* titanium monoaluminide (TiAl) (P4/mmm, tetragonal), slip by 1/2[1-10] on (111), under 3% tensile strain along the plane's normal, counting the work against that constant stress: r²SCAN modulus of the Burgers vector for this slip 2.812 Å
* Mo-O bond breaking by H₂SO₄(aq) in MoO₃ modeled as a MoO₂(OH)-OMoO₂OH cluster, 3 further explicit waters, etchant at 1 mol/L, its parts already together, a path on which the metal first binds the new group: PBE0-D3(BJ)/SMD//B3LYP-D4 (remark: this method missed its lab check; rough, as its top isn't a saddle; the metal has fewer neighbors than in many solids, so may react far more easily than its film; the metal may hold too few waters; ωB97M-V's barriers on metals are below measured ones; forms with a further bridge, which can be much lower, were left out) Gibbs free energy barrier at 25 °C (largest rise from the reactants or any preceding minimum) 31.1 kJ mol⁻¹, log10 of the Eyring rate constant per bond (s⁻¹) at 25 °C and 1 M preassociated etchant 7.4
* O-site vacancy in amorphous quaternary In–Ga–Zn–O, In:Ga:Zn = 5:1:6, mean over sites: r²SCAN (remark: a learned potential made the glass; not checked against measurements; the RPA puts such levels lower in energy; leaves out sites that trap nothing, so probably too deep for the whole film; some of its traps are shallow in r2SCAN, and may ionise in a larger cell) transition level (+2/0) below Ec -0.42 eV, trap depth below EC of the (+2/0) level, after any downhill migration hop in each charge state -0.60 eV, +2/0 charge transition level below the conduction-band edge, without any site change between charge states -0.31 eV
* the reaction MoO2Cl2* → MoOCl2* + O* on Si-terminated hexagonal MoSi2(10-11): rev-vdW-DF2 (remark: this method missed its lab check; the barrier may be too low, as DFT didn't follow the whole path) activation energy (Ea) relative to the adsorbed reactant state 1.09 eV, Ea,app (from the gas-phase reactant) -2.22 eV
* clean Si(001)-2×1, with its top layer of Sb, reaction Sn (adatom) + Sb (top layer) → Sn (top layer) + Sb (adatom) (an adatom's exchange into the top layer), 2.36 nm² cell: r²SCAN+rVV10 (remark: not checked against measurements; a spin crossing wasn't calculated; the path was followed in a higher electronic state) forward reaction barrier, Ea,fwd 1.08 eV, reverse barrier 0.49 eV
* breaking of the Ge-O bond in a cluster model of GeO₂, GeF₃-OGe(OH)₃, on reaction with HF₂⁻ in the aqueous phase, 3 further explicit waters, etchant at 1 mol/L, associative path: LC-ωPBE-D3(BJ)/SMD//B3LYP-D4 (remark: this method missed its lab check; no saddle was found, so a constrained structure stands in for it; in ωB97M-V/SMD it lies below a neighboring minimum, so is no barrier from that side) ΔG‡(TS1) vs. separated reactants (Ge–F formation + H transfer, 25 °C) 15.9 kJ mol⁻¹
* HfO₂ in the polar orthorhombic phase (space group Pca2_1, No. 29) with uncompensated V_O on 3.12% of O sites, (001) film at 0% biaxial strain, Hf32O62 cell, uniform polarization reversal with oxygen crossing the cation planes, through Pbcm: r²SCAN+rVV10 (remark: this method missed its lab check; real films switch at far lower fields) intrinsic switching field from the maximum slope of the energy path, forward 16.2 MV/cm, backward intrinsic coercive field (maximum-slope estimate from the switching path) 16.2 MV/cm
* CH₂CHC* + O* → CHCHC* + OH* on Rh(111): RPBE//rev-vdW-DF2 ETS − EIS, with the reactants adsorbed separately as the initial state 1.42 eV
* Sc4Rh7Ge6 (Im-3m), r2SCAN structure: r²SCAN + Boltzmann transport with a constant mean free path (remark: this method missed its lab check) apparent carrier concentration from the magnitude of the mean Hall coefficient at 295 K 1.31 ×10²² cm⁻³, Hall mobility at 295 K divided by the mean free path in nm 2.25 cm2/V·s
* atomic F adsorbed on Ru/Si-terminated RuSi(110) (CsCl structure), 0.97 nm² cell: rev-vdW-DF2 (remark: the surface itself rearranges) electron work function at a surface coverage of 12.3 nm⁻² 6.95 eV, mean atoms-in-molecules (Bader) net charge per adsorbate at 12.3 per square nanometre -0.83 e
* vapor-phase Ir(OAc) splitting into one iridium atom and OAc: r²SCAN-D4//ωB97X-D3(BJ) (remark: not checked against measurements; a ground state's spin is unsure) D_0 2.98 eV
* clean (100) surface of TiN, O atom (in C8H10O2Ru; bonded to C, and to Ti of the surface; O-C 1.20 Å, O-surface Ti 2.22 Å) of the adsorbed product of the step Ru(dmbd)(CO)3 → Ru(dmbd)(CO)2* + CO* (dmbd = 2,3-dimethylbutadiene), coverage 0.86 per nm²: r²SCAN+rVV10 (remark: the product may have lower forms) height relative to the topmost heavy atom of the surface before adsorption 2.2 Å
* amorphous SiO2 with 4.1 OH per nm², bis(cyclopentadienyl)cobalt adsorbed on a full inhibitor layer of bis(dimethylamino)dimethylsilane (bound by SiMe2(NMe2)2 + H* → SiC4H12N* + C2H7N; 2.1 per nm²), less one molecule per cell,, 1.45 nm² cell: r²SCAN+rVV10 (remark: one patch of a glass that a learned potential made; the reference layer relaxed to a lower form; the slab has a lower form) shortest distance from the molecule's H to the surface's O 2.38 Å, h(Co) of the precursor above the uppermost heavy atom of the unperturbed layer -0.3 Å, Q_Bader(adsorbate) 0.01 e
* w-AlN with a 180° domain wall on (213̄0), an IDB* with a kink every 2½ cells, whose step moves those kinks, at -1% biaxial strain across the polar axis: LDA on r²SCAN+rVV10 geometries (remark: not checked against measurements) domain-wall energy 319.4 mJ/m², Ea for one-step motion of the whole domain wall, per unit area 215.9 mJ/m²
* Si₄₀O₄₀N₁₈C₁₀H₁₄ model of amorphous SiOCN with 11 at.% hydrogen, reaction Si-N + HF → Si-F + H-N of one molecule with one Si-N bond, at one 1.72 Å bond picked as typical, with the attacked Si bonded to 2 O and 2 N, and the leaving N to 3 Si at angles of 122° and 127° to the bond: r²SCAN+rVV10 (remark: this method missed its lab check on reaction energies; the glass is a bond-switching model; the attacked bond doesn't fully break) ΔrE relative to the infinitely separated molecule and glass, negative if exoergic 0.36 eV
* dimerized Si(100) (2×1) with a monolayer of F, one on each dimer atom, surface Si atom (bonded to F and 2 Si, and to F of the adsorbate; 1.4 Å below the adsorbate-free surface's top heavy atom; one of 2 alike) beside reacted F2 (split into 2 × F (on Si)), coverage 0.85 per nm²: r²SCAN ΔSCF on r²SCAN+rVV10 geometries (remark: other products may be lower) Si 2p3/2 core-level binding energy (CLBE, from the surface's pre-adsorption vacuum level, aligned to one measured peak) 107.76 eV, Si 2p3/2 relative binding energy (substrate line set to zero) 2.21 eV, initial-state contribution to the Si 2p3/2 core-level shift relative to the substrate peak 1.27 eV, Si 2p3/2 XPS shift due to final-state effects, measured from the substrate's own peak 0.94 eV